Computed values

1. bare rutile SnO2(110), reaction Sn* + 2 BBr3(g) → [2 B in Sn's place, with 2 Br adsorbed]* + SnBr4(g) at a top Sn atom (originally bonded to 5 O), 1.29 nm² cell: HSE06-D3(BJ)//r2SCAN+rVV10 (remark: not checked against measurements; sensitive to the slab's thickness) reaction energy of the conversion -5.86 eV
2. the gas-phase dissociative electron attachment e⁻ + RhF(NH2) → Rh(NH2)⁻ + F: ωB97M-V//ωB97X-D3(BJ) (remark: not checked against measurements; a ground state's spin is unsure; spin-contaminated) thermochemical threshold energy at 0 K 3.50 eV
3. InGaZnO4 (space group R3m) doped with 3.1×10²¹ cm⁻³ Ge on 25% of the Zn sites, crystal with Ga and Zn in separate layers, periodic array of neutral dopants, at the undoped r2SCAN lattice, no spin-orbit coupling: LAK on r2SCAN geometries (remark: not checked against measurements) Fermi level above the conduction band edge (undoped host with as many electrons in jellium) 2.691 eV
4. rutile-type IrO2, (101) top surface, current along [010], single crystal with fully diffuse surfaces: r2SCAN + a Boltzmann size-effect model (remark: not checked against measurements; its bulk resistivity comes from a calculation that missed its lab check) thin-film resistivity at 295 K (5 nm thick) 15.4 μΩ cm, thin-film resistivity at 295 K (10 nm thick) 11.5 μΩ cm, thin-film resistivity at 295 K (20 nm thick) 9.34 μΩ cm
5. extra Na atom in porous OSG (SiCOH) with CH3:Si = 2:3, charge +1, mean over cells: r2SCAN (remark: the glass is a bond-switching model) Bader charge of Na (at the start of migration) 0.91 e, net spin moment (at the start of migration) 0 μB, distance from Na to its nearest atom (at the start of migration) 2.34 Å, strain energy of the glass (at the start of migration) 0.53 eV
6. clean MgO(100), N atom (bonded to 3 Si, and to Mg of the surface) of intact adsorbed trisilylamine, coverage 0.71 per nm²: HSE06 ΔSCF on r2SCAN+rVV10 geometries (remark: not checked against measurements; at best metastable, as a reacted form is lower) core-level N 1s binding-energy shift (relative to N bonded to 3 Si in gaseous SiH3(NSi2H6)) -1.55 eV
7. W vacancy in a stack of orthorhombic Hf0.5Zr0.5O2 between W(001) electrodes, in the electrode's outer plane at interface 1, at a site bonded to 2 Hf + 8 W, 7.5×10¹³ per cm²: PBEsol (remark: one site in one model; the defect moves or rebonds away from this site; the oxide holds a little charge at the Fermi level; only its sign was checked against measurements) shift of the electron barrier (positive if the effective work function rises) 0.25 eV
8. amorphous mixed oxide of indium, gallium and zinc in the atomic proportions 3:1:1, In atom (bonded to 5 O; 3.96 Å from the defect) at an O vacancy holding one H (charge +1; as H on metal; the missing O was bonded to 2 In and 1 Ga; nearest metals Ga at 1.6 Å, In at 2.2 Å, In at 2.6 Å, In at 3.2 Å and In at 3.6 Å): LAK on r2SCAN geometries (remark: such values missed their lab check, which had only other elements; a learned potential made the glass) quadrupole coupling C_Q of ¹¹⁵In 304 MHz
9. amorphous SiO2 with 4.1 OH per nm², HfCl4 adsorbed on a full inhibitor layer of CF3COOH (bound by CF3COOH + OH* → C2O2F3* + H2O; 3.4 per nm²), 1.45 nm² cell: rev-vdW-DF2//r2SCAN+rVV10 (remark: not checked against measurements; one patch of a glass that a learned potential made; the slab has a lower form) molecular adsorption energy (negative if bound) -0.53 eV
10. Si2=N• dangling bond near the Si3N4/polar Al0.25Ga0.75N interfaces, 2.4 Å into the amorphous Si3N4 from interface 2, the N face, (000-1), of Al0.25Ga0.75N against Si3N4, total charge 0, reaction: N• + H2 → N-H + H: r2SCAN+rVV10 (remark: one path at one site in one model; an end point may not be fully relaxed; not checked against measurements) forward barrier 0.92 eV
11. C-doped Pd(111) (one substitutional dopant, site 4.5 Å below the surface), C relaxes off the site: rev-vdW-DF2 (remark: this method missed its lab check on pure metals) substitution energy (C taken from gaseous CH4 minus 2 H2, Pd returned to solid Pd) 2.72 eV
12. polar orthorhombic HfO2 with both Sn substitution (6.25% of cation sites) and uncompensated O-site vacancies (1.56% of O sites), stress-free, one quasi-random Hf30Sn2O63 cell, uniform polarization reversal with the polar and spacer layers swapping roles: r2SCAN+rVV10 volume per cation site (at the transition state) 35.13 Å³, calculated band gap (at the transition state) 3.49 eV
13. non-crystalline Ga-Zn oxide of metal composition Ga:Zn = 1:1, O atom (bonded to 1 Ga and 3 Zn; 2.93 Å from the defect) at an O vacancy (charge 0; the missing O was bonded to 2 Ga and 2 Zn; nearest metals Ga at 1.4 Å, Ga at 1.6 Å, Zn at 2.3 Å, Zn at 2.8 Å and Zn at 2.9 Å): r2SCAN (remark: such values missed their lab check; a learned potential made the glass) quadrupole coupling C_Q of ¹⁷O -2.03 MHz, field-gradient asymmetry η 0.41
14. the reaction WBr5* → WBr4* + Br* on W(110): harmonic transition-state theory on RPBE//rev-vdW-DF2 (remark: it probably has a faster way to split; further bonds break past the saddle) log10 of the forward rate constant in s⁻¹ (200 °C) 11.8, log10 of the forward rate constant in s⁻¹ (300 °C) 11.9, log10 of the forward rate constant in s⁻¹ (400 °C) 12.0, log10 of the backward rate constant in s⁻¹ (300 °C, per site at unit coverages) 2.9, log10 of the reaction probability per collision from the gas (300 °C) 0.0
15. gas-phase reaction [GeEt2]2 → 2 GeEt2: r2SCAN-D4//PBE0-D3(BJ) (remark: not checked against measurements) dissociation enthalpy at 298 K 183.9 kJ/mol
16. gaseous CoCl2(OMe2)⁺, quintet, cation of: dichloro(dimethyl ether)cobalt: r2SCAN-D4//ωB97X-D3(BJ) (remark: the triplet is spin-contaminated, so the true gap may differ much) electronic energy of the triplet relative to the quintet 1.09 eV